First-principles data

LDA run on Rb2HOBr (space group P21/m), (010) surface, 8.8 Å film finished: calculated energy band gap = 3.07 eV